According to HSE06 on r²SCAN geometries, an O atom (bonded to 1 In and 2 Ga; to 2 In and 2 Ga without the defect; 2.95 Å from the defect) at interstitial H (charge -1; as a hydroxyl; nearest metals In at 2.5 Å, Zn at 2.6 Å, Ga at 2.6 Å, In at 2.6 Å and In at 3.0 Å) in amorphous In-Ga-Zn oxide (In:Ga:Zn = 2:1:1) (remark: such values missed their lab check; a learned potential made the glass; it may ionize in a larger cell; metals trap two of the electrons, and in HSE06 such forms are almost never as stable as charge +1; includes a lasting rearrangement of the glass) has a ¹⁷O quadrupolar coupling constant C_Q of 3.17 MHz.
At the LAK on r²SCAN geometries level, an O atom (bonded to 1 In, 1 Ga and 1 Zn at 1.82 to 2.11 Å) (the lower in coupling of 2 such) in low-density a-InGaZnO4 (ρ = 5.24 g/cm³) (defect-free, quenched sample 1) (remark: such values missed their lab check; a learned potential made the glass) shows a ¹⁷O quadrupolar coupling constant C_Q of 4.16 MHz.
According to r²SCAN, an O atom (bonded to 1 In and 2 Zn; 3.02 Å from the defect) at interstitial H (charge -1; as H on metal; nearest metals Zn at 1.7 Å, In at 2.0 Å, Zn at 3.0 Å, In at 3.0 Å and Zn at 3.5 Å) in In-Ga-Zn oxide (amorphous, 2:1:3 metal atomic ratio) (remark: such values missed their lab check; a learned potential made the glass; usually not the lowest form at this charge) has a ¹⁷O quadrupolar coupling constant C_Q of 3.54 MHz and an electric field gradient asymmetry parameter of 0.29.
According to r²SCAN with semicore states, an O atom (bonded to 3 Ga at 1.86 to 1.92 Å) in amorphous Ga-Zn-O with Ga:Zn = 2:1 (defect-free, quenched sample 2) (remark: such values missed their lab check; a learned potential made the glass) has a ¹⁷O quadrupolar coupling constant C_Q of 5.24 MHz.
According to r²SCAN, an O atom (bonded to 3 Ga at 1.81 to 1.94 Å) in In-Ga-Zn oxide (amorphous, 1:4:1 metal atomic ratio) (defect-free, quenched sample 1) (remark: such values missed their lab check; a learned potential made the glass) has a ¹⁷O quadrupolar coupling constant C_Q of 4.82 MHz and an electric field gradient asymmetry parameter of 0.34.
According to r²SCAN, an O atom (bonded to 2 In and 2 Zn; 3.45 Å from the defect) at an O vacancy (charge 0; the missing O was bonded to 1 In, 1 Ga and 2 Zn; nearest metals Ga at 1.7 Å, Zn at 1.8 Å, Zn at 1.9 Å, In at 2.6 Å and Ga at 3.3 Å) in In-Ga-Zn oxide (amorphous, 3:1:2 metal atomic ratio) (remark: such values missed their lab check; a learned potential made the glass) has a ¹⁷O quadrupolar coupling constant C_Q of 1.47 MHz and an electric field gradient asymmetry parameter of 0.53.
At the HSE06 on r²SCAN geometries level, an O atom (bonded to 4 Zn; 3.18 Å from the defect) at an O vacancy (charge 0; the missing O was bonded to 2 Ga and 1 Zn; nearest metals Ga at 1.6 Å, Ga at 1.6 Å, Zn at 2.4 Å, Zn at 3.2 Å and Zn at 3.6 Å) in In-Ga-Zn oxide (amorphous, 1:1:2 metal atomic ratio) (remark: such values missed their lab check; a learned potential made the glass) shows a ¹⁷O quadrupolar coupling constant C_Q of -2.75 MHz.
According to r²SCAN, an O atom (bonded to 3 In; 1.71 Å from the defect) at interstitial H (charge +1; as a hydroxyl; nearest metals In at 2.4 Å, In at 2.4 Å, In at 2.8 Å, In at 2.9 Å and In at 3.3 Å) in amorphous In2O3 (a-In2O3) (remark: such values missed their lab check; a learned potential made the glass) has a ¹⁷O quadrupolar coupling constant C_Q of 3.94 MHz and an electric field gradient asymmetry parameter of 0.36.